Calculated properties

At the r²SCAN with spin–orbit coupling level, LuSeBr (Pmmn, No. 59) shows a hole-band spin splitting of 0.00 meV, a k-linear spin-splitting coefficient of the valence band of 0.00 eV Å, a CB spin splitting of 0.00 meV and a SOC-induced spin-splitting parameter α (conduction band) of 0.00 eV Å.

At the r²SCAN with spin–orbit coupling level, Li(N2H4)(BH4) (Cc, No. 9) shows a hole-band spin splitting of 0.00 meV and a CB spin splitting of 0.00 meV.

At the r²SCAN with spin–orbit coupling level, Li2Nb2SeS3 (P3m1, No. 156) shows a hole-band spin splitting of 0.00 meV and a CB spin splitting of 10 meV.

According to r²SCAN with spin–orbit coupling, Bi3SeCl7 (P3m1, No. 156) has a hole-band spin splitting of 79 meV, a CB spin splitting of 10 meV and a SOC-induced spin-splitting parameter α (conduction band) of 0.27 eV Å.

At the r²SCAN with spin–orbit coupling level, LiSr2TcN4 (P21/m, No. 11) shows a hole-band spin splitting of 0.00 meV, a k-linear spin-splitting coefficient of the valence band of 0.00 eV Å, a CB spin splitting of 0.00 meV and a SOC-induced spin-splitting parameter α (conduction band) of 0.00 eV Å.

At the r²SCAN with spin–orbit coupling level, Tl3AgCr4O14 (C2/c, No. 15) shows a hole-band spin splitting of 0.00 meV, a k-linear spin-splitting coefficient of the valence band of 0.00 eV Å, a CB spin splitting of 0.00 meV and a SOC-induced spin-splitting parameter α (conduction band) of 0.00 eV Å.

At the r²SCAN with spin–orbit coupling level, C12H6N2O2S2 (P21/c, No. 14) shows a hole-band spin splitting of 0.00 meV, a k-linear spin-splitting coefficient of the valence band of 0.00 eV Å, a CB spin splitting of 0.00 meV and a SOC-induced spin-splitting parameter α (conduction band) of 0.00 eV Å.

According to r²SCAN with spin–orbit coupling, C15H12ClFN2O5 (P-1) has a hole-band spin splitting of 0.00 meV, a k-linear spin-splitting coefficient of the valence band of 0.00 eV Å, a CB spin splitting of 0.00 meV and a SOC-induced spin-splitting parameter α (conduction band) of 0.00 eV Å.

At the r²SCAN with spin–orbit coupling level, HfTiS4 (C2/m, No. 12) shows a hole-band spin splitting of 0.00 meV, a k-linear spin-splitting coefficient of the valence band of 0.00 eV Å, a CB spin splitting of 0.00 meV and a SOC-induced spin-splitting parameter α (conduction band) of 0.00 eV Å.

At the r²SCAN with spin–orbit coupling level, Ca2TeF2 (I4/mmm, No. 139) shows a hole-band spin splitting of 0.00 meV, a k-linear spin-splitting coefficient of the valence band of 0.00 eV Å, a CB spin splitting of 0.00 meV and a SOC-induced spin-splitting parameter α (conduction band) of 0.00 eV Å.

At the r²SCAN with spin–orbit coupling level, CdSnCl4 (P2/m, No. 10) shows a hole-band spin splitting of 0.00 meV, a k-linear spin-splitting coefficient of the valence band of 0.00 eV Å, a CB spin splitting of 0.00 meV and a SOC-induced spin-splitting parameter α (conduction band) of 0.00 eV Å.

At the r²SCAN with spin–orbit coupling level, Ac2Hg3O6 (C2/m, No. 12) shows a hole-band spin splitting of 0.00 meV, a k-linear spin-splitting coefficient of the valence band of 0.00 eV Å, a CB spin splitting of 0.00 meV and a SOC-induced spin-splitting parameter α (conduction band) of 0.00 eV Å.

According to r²SCAN with spin–orbit coupling, CsRa2I5 (Immm, No. 71) has a hole-band spin splitting of 0.00 meV, a k-linear spin-splitting coefficient of the valence band of 0.00 eV Å, a CB spin splitting of 0.00 meV and a SOC-induced spin-splitting parameter α (conduction band) of 0.00 eV Å.

According to r²SCAN with spin–orbit coupling, Y3Mg2Sb3O14 (R-3m, No. 166) has a hole-band spin splitting of 0.00 meV, a k-linear spin-splitting coefficient of the valence band of 0.00 eV Å, a CB spin splitting of 0.00 meV and a SOC-induced spin-splitting parameter α (conduction band) of 0.00 eV Å.

According to r²SCAN with spin–orbit coupling, SrLaAgS3 (P21/m, No. 11) has a hole-band spin splitting of 0.00 meV, a k-linear spin-splitting coefficient of the valence band of 0.00 eV Å, a CB spin splitting of 0.00 meV and a SOC-induced spin-splitting parameter α (conduction band) of 0.00 eV Å.

At the r²SCAN with spin–orbit coupling level, Mg2SeBr2 (R-3m, No. 166) shows a hole-band spin splitting of 0.00 meV, a k-linear spin-splitting coefficient of the valence band of 0.00 eV Å, a CB spin splitting of 0.00 meV and a SOC-induced spin-splitting parameter α (conduction band) of 0.00 eV Å.

At the r²SCAN with spin–orbit coupling level, C16H12Cl4N2O2 (C2/c, No. 15) shows a hole-band spin splitting of 0.00 meV, a k-linear spin-splitting coefficient of the valence band of 0.00 eV Å, a CB spin splitting of 0.00 meV and a SOC-induced spin-splitting parameter α (conduction band) of 0.00 eV Å.

According to r²SCAN with spin–orbit coupling, CsS2AtO8 (C2/m, No. 12) has a hole-band spin splitting of 0.00 meV, a k-linear spin-splitting coefficient of the valence band of 0.00 eV Å, a CB spin splitting of 0.00 meV and a SOC-induced spin-splitting parameter α (conduction band) of 0.00 eV Å.

According to r²SCAN with spin–orbit coupling, Sr6PN2Cl3 (C2/m, No. 12) has a hole-band spin splitting of 0.00 meV, a k-linear spin-splitting coefficient of the valence band of 0.00 eV Å, a CB spin splitting of 0.00 meV and a SOC-induced spin-splitting parameter α (conduction band) of 0.00 eV Å.

According to r²SCAN with spin–orbit coupling, In3Al2F9 (R-3c, No. 167) has a hole-band spin splitting of 0.00 meV, a k-linear spin-splitting coefficient of the valence band of 0.00 eV Å, a CB spin splitting of 0.00 meV and a SOC-induced spin-splitting parameter α (conduction band) of 0.00 eV Å.

At the r²SCAN with spin–orbit coupling level, vanthoffite Na6Mg(SO4)4 shows a hole-band spin splitting of 0.00 meV, a k-linear spin-splitting coefficient of the valence band of 0.00 eV Å, a CB spin splitting of 0.00 meV and a SOC-induced spin-splitting parameter α (conduction band) of 0.00 eV Å.

According to r²SCAN with spin–orbit coupling, Rb3K2IO6 (C2/m) has a hole-band spin splitting of 0.00 meV, a k-linear spin-splitting coefficient of the valence band of 0.00 eV Å, a CB spin splitting of 0.00 meV and a SOC-induced spin-splitting parameter α (conduction band) of 0.00 eV Å.

At the r²SCAN with spin–orbit coupling level, C12H10Br2CdN4S4 (P21212, No. 18) shows a hole-band spin splitting of 4 meV, a k-linear spin-splitting coefficient of the valence band of 0.07 eV Å and a CB spin splitting of 0.00 meV.

At the r²SCAN with spin–orbit coupling level, CsRb2SrCl5 (Immm, No. 71) shows a hole-band spin splitting of 0.00 meV, a k-linear spin-splitting coefficient of the valence band of 0.00 eV Å, a CB spin splitting of 0.00 meV and a SOC-induced spin-splitting parameter α (conduction band) of 0.00 eV Å.

According to r²SCAN with spin–orbit coupling, SrAl2As2 (P63/mmc, No. 194) has a hole-band spin splitting of 0.00 meV, a k-linear spin-splitting coefficient of the valence band of 0.00 eV Å, a CB spin splitting of 0.00 meV and a SOC-induced spin-splitting parameter α (conduction band) of 0.00 eV Å.

At the r²SCAN with spin–orbit coupling level, Cs5In(P2Se6)2 (P42/m, No. 84) shows a hole-band spin splitting of 0.00 meV, a k-linear spin-splitting coefficient of the valence band of 0.00 eV Å, a CB spin splitting of 0.00 meV and a SOC-induced spin-splitting parameter α (conduction band) of 0.00 eV Å.

At the r²SCAN with spin–orbit coupling level, RbLiScBr5 (C2/c, No. 15) shows a hole-band spin splitting of 0.00 meV, a k-linear spin-splitting coefficient of the valence band of 0.00 eV Å, a CB spin splitting of 0.00 meV and a SOC-induced spin-splitting parameter α (conduction band) of 0.00 eV Å.

At the r²SCAN with spin–orbit coupling level, In2TiF6 (C2/m, No. 12) shows a hole-band spin splitting of 0.00 meV, a k-linear spin-splitting coefficient of the valence band of 0.00 eV Å, a CB spin splitting of 0.00 meV and a SOC-induced spin-splitting parameter α (conduction band) of 0.00 eV Å.

According to r²SCAN with spin–orbit coupling, zinc oxide (ZnO) (Pbca, No. 61) has a hole-band spin splitting of 0.00 meV, a k-linear spin-splitting coefficient of the valence band of 0.00 eV Å, a CB spin splitting of 0.00 meV and a SOC-induced spin-splitting parameter α (conduction band) of 0.00 eV Å.

At the r²SCAN with spin–orbit coupling level, C3H12NNaO8P2 (P-1, No. 2) shows a hole-band spin splitting of 0.00 meV, a k-linear spin-splitting coefficient of the valence band of 0.00 eV Å, a CB spin splitting of 0.00 meV and a SOC-induced spin-splitting parameter α (conduction band) of 0.00 eV Å.

At the r²SCAN with spin–orbit coupling level, C18H13Br (P-1, No. 2) shows a hole-band spin splitting of 0.00 meV, a k-linear spin-splitting coefficient of the valence band of 0.00 eV Å, a CB spin splitting of 0.00 meV and a SOC-induced spin-splitting parameter α (conduction band) of 0.00 eV Å.

At the r²SCAN with spin–orbit coupling level, LaLuS3 (Cmcm) shows a hole-band spin splitting of 0.00 meV, a k-linear spin-splitting coefficient of the valence band of 0.00 eV Å, a CB spin splitting of 0.00 meV and a SOC-induced spin-splitting parameter α (conduction band) of 0.00 eV Å.